First-principles data

We ran r²SCAN on BeZnGe2As4 [I-4] and found that its in-plane (ab) hole effective mass is 0.33 mₑ and its hole eff. mass (c direction) is 0.35 mₑ. When Rb4U3NpO12 [I4/mmm] is calculated with r2SCAN+U, the calculated Eg^SOC is 1.10 eV. When YGaSi [P63/mmc] is calculated with r²SCAN, the average Bader volume of Y is 16.2 Å³, the average Bader volume of Ga is 20.0 Å³ and the average Bader volume of Si is 22.6 Å³. We ran r²SCAN on Na2MnScS4 [P2/m] and found that its Mn magnetic moment is 3.82 μB. We ran r²SCAN on Ta2Fe3Ir [P63/mmc] and found that its elastic tensor component C11 is 324 GPa, its elastic tensor component C12 is 150 GPa, its elastic tensor component C13 is 140 GPa, its elastic tensor component C33 is 390 GPa and its elastic tensor component C44 is 75.1 GPa. When Li3RhH4 [Cmcm] is calculated with r²SCAN, the 4d orbital population per Rh atom (occupied states) is 8.7, the Rh 4d-band center vs. VBM (occupied states) is -2.11 eV, the 1s orbital population per H atom (occupied states) is 1.3 and the H 1s-band center vs. VBM (occupied states) is -4.54 eV. When BaEuI2F2 [P4mm] is calculated with r2SCAN+rVV10, the Vzz(Ba) is 5.23 ×10²¹ V/m², the η of the EFG at Ba is 0.00, the magnitude of e²qQ/h at the Ba site is 29.8 MHz, the highest pure quadrupole resonance frequency of barium is 14.9 MHz, the Vzz(Eu) is 11.2 ×10²¹ V/m² and the η of the EFG at Eu is 0.00. We ran r2SCAN+rVV10 on CrTeBr [P3m1] and found that its in-plane (ab) hole effective mass is 0.51 mₑ and its hole eff. mass (c direction) is 8.2 mₑ. We ran r2SCAN+U on CuCo3(PO4)4 [Pm] and found that its cell volume per atom is 11.3 Å^3/atom. We ran r²SCAN on Sr2AgAu4Ge3 [P-4m2] and found that its distance between the nearest gold and germanium atoms is 2.51 Å, its distance between the nearest silver and gold atoms is 2.69 Å and its distance between the nearest strontium and gold atoms is 3.43 Å. When Eu(OH)I [C2/m] is calculated with r²SCAN, the Eu magnetic moment is 6.74 μB. When SrCaAl2 [Cmcm] is calculated with r²SCAN, the shortest Al–Al distance is 2.56 Å, the distance between the nearest calcium and aluminum atoms is 3.26 Å and the distance between the nearest strontium and aluminum atoms is 3.47 Å.